DFT results

When Rh$_\text{Y}$ in YAG (Y$_{3}$Al$_{5}$O$_{12}$) is calculated with DD-RSH-CAM, the shortest Rh–O separation, defect charge -1 is 2.32 angstrom, the distance of the Rh atom from the lattice site, charge -1 is 0.09 angstrom, the shortest Rh–O separation, defect charge -2 is 2.05 angstrom, the distance of the Rh atom from the lattice site, charge -2 is 1.04 angstrom, the shortest Rh–O separation, defect charge -3 is 2.21 angstrom and the distance of the Rh atom from the lattice site, charge -3 is 0.93 angstrom.

When Rh$_\text{La}$ in hexagonal La$_{2}$O$_{3}$ in P$\bar{3}$m1, trigonal is calculated with DD-RSH-CAM (remark: this charge state isn't settled), the shortest Rh–O separation, defect charge +4 is 1.90 angstrom and the distance of the Rh atom from the lattice site, charge +4 is 0.45 angstrom.

When Rh$_\text{Ti}$ in rutile (TiO$_{2}$) is calculated with HSE (remark: this charge state isn't settled), the shortest Rh–O separation, defect charge +1 is 1.91 angstrom, the distance of the Rh atom from the lattice site, charge +1 is 0.01 angstrom, the shortest Rh–O separation, defect charge 0 is 1.95 angstrom, the distance of the Rh atom from the lattice site, charge 0 is 0.00 angstrom, the shortest Rh–O separation, defect charge -1 is 2.01 angstrom and the distance of the Rh atom from the lattice site, charge -1 is 0.00 angstrom.